DFT results

Formula; Space group; Theory; Result
WReS4; P-6m2; DFT-LDA; D(E) averaged from about 0.2 eV below to about 0.2 eV above EF 0.541 states/eV per atom
Mg; Im-3m; AM05; "D(E) averaged from about 0.2 eV below to about 0.2 eV above EF 0.409 states/eV per atom; second-order elastic constant C11 34.90 GPa; second-order elastic constant C12 37.38 GPa; second-order elastic constant C44 37.73 GPa"